Simulation summary

PdAuZn10 (C2/m) / HISS / DOS within ~0.4 eV of E_F: 0.170 states/eV per atom
CsCl-type iron monosilicide, +2% biaxial strain in the (111) plane / WC / DOS within ~0.2 eV of E_F: 0.328 states/eV per atom / E(ε) − E(0): 9.594 meV atom⁻¹ / ⟨σ_∥⟩ (tension positive): 7.686 GPa
Ag4CaP2 (R-3m) / TM / DOS within ~0.2 eV of E_F: 0.105 states/eV per atom
Lu2Ni2Ga (Immm) / SevenNet-l3i5 (machine-learned potential) / ΔE_f: -0.63 eV/atom
CsScGeBr6 (P312), at 1 GPa / DFT-HSE06 / calculated E_gap: 3.77 eV
In2GaN3 (P-3m1), +1.5% uniaxial strain along [0001] / DFT-PBEsol / E(ε) − E(0): 2.697 meV atom⁻¹ / uniaxial stress (tension positive): 5.208 GPa
barium nitride hydride (P-3m1) / DFT-HSE06 / softest optical mode frequency at q = 0 (negative if unstable): 75.35 cm-1
IrNi (Pm-3m) / DFT-r2SCAN / volume: 12.3 Å³/atom
TlInSe2O6F2 (Pm) / DFT-HSE06 / ΔE_f: -1.19 eV/atom
Sc2PSb (P4/mmm) / DFT-r2SCAN (remark: without LO-TO splitting) / maximum zone-center phonon frequency (no LO-TO splitting): 286 cm-1
GaSi5 (P-6m2) / DFT-HSE06 / calculated E_gap: 0.00 eV
ScInN2 (R3m) / vdW-DF-cx / incompressibility: 134 GPa
Na2MgTiSe4 (I-4), at 1 GPa / DFT-r2SCAN / softest optical mode frequency at q = 0 (negative if unstable): 49.61 cm-1
VTaO4 (F222) / PET-OMat-S (machine-learned potential) (remark: not the ground state) / incompressibility: 172 GPa
BaIn2Te3Se (C2) / DFT-PBEsol / longitudinal wave speed c_L in a polycrystal: 2.782 km s⁻¹ / transverse acoustic velocity v_T in polycrystalline form: 1.597 km s⁻¹ / θ_D from the mean sound velocity: 161.8 K
Co2AlGe (P4/mmm), on the lattice of Co2AlSi / DFT-r2SCAN / average nearest-neighbour interatomic distance: 2.413 angstrom / ⟨d⟩ from the Ge site to its 8 NNs: 2.413 angstrom
SrMg2Sb2O8 (R-3) / DFT-HSE06 / calculated E_gap: 3.66 eV
HfAg2Au (I4/mmm), on the lattice of TiAg2Au / MACE-MPA-0 (machine-learned potential) / softest optical mode frequency at q = 0 (negative if unstable): 107.9 cm-1
Al2RuCu (Fm-3m), on the lattice of Ti2RuCu / r²SCAN+rVV10 / DOS within ~0.2 eV of E_F: 0.415 states/eV per atom / average electron speed at the Fermi level: 6.818 10⁵ m/s / Drude ħω_p (rms average over x, y and z): 6.213 eV / orientationally averaged ρλ figure of merit: 9.493 10⁻¹⁶ Ω m²
CdGa2SiAs4 (I-42m) / TASK / electron band mass: 0.09 m0
Rb2SBr4I2 (C2/m) / BEEF-vdW (remark: doubtful) / electron band mass: 0.37 m0
cadmium telluride (R3m) / DFT-HSE06 / calculated min. direct gap: 1.532 eV; vs experimental value: CdTe (zincblende, F-43m): band gap 1.43 eV (298 K)
Ga2NAs (R3m), at 12 GPa / DFT-PBEsol / ρ(300 K): 52.1 μΩ cm
MgSiS3 (R-3) / r²SCAN+D3(BJ)-ATM (remark: without LO-TO splitting) / maximum zone-center phonon frequency (no LO-TO splitting): 467 cm-1